First-principles data

GGA-PBEsol predicts that orthorhombic CsKMoOF5 [Imm2] (+2% biaxial strain in the (010) plane) has a largest spin moment on one atom of 0.850 μB, an energy relative to the unstrained cell of -0.008 meV/atom and a mean in-plane stress, positive in tension of 0.309 GPa.